Simulation summary

According to LAK ΔSCF on r²SCAN geometries, a Zn atom (with a share of the trapped electrons; neighbours O at 2.01, 2.01 and 2.26 Å; nearest metal Zn at 2.44 Å; 2.42 Å from the defect) at an O vacancy (charge 0; the missing O was bonded to 1 Ga and 2 Zn; nearest metals Zn at 1.8 Å, Zn at 2.4 Å, Ga at 3.5 Å, Zn at 3.6 Å and Zn at 3.6 Å) in non-crystalline InGaZnO4 (remark: not checked against measurements; a learned potential made the glass; it may ionize in a larger cell; includes a lasting rearrangement of the glass) has a zinc 2p core-level binding energy minus its mean value in the film without defects of -0.78 eV.